Calculated properties

At the DFT (r2SCAN) level, the tantalum interstitial in α-Al₂O₃ (net charge +3 e) shows a Bader charge of one Al atom 1.3 Å from the defect center of 2.48 e, an average Bader charge of 3 O atoms 1.7 Å from the defect center of -1.64 e, an average Bader charge of 3 O atoms 2.5 Å from the defect center of -1.43 e, an average Bader charge of 3 O atoms 2.9 Å from the defect center of -1.69 e, an average Bader charge of 3 Al atoms 3.1 Å from the defect center of 2.51 e and a Bader charge of one Al atom 3.6 Å from the defect center of 2.50 e.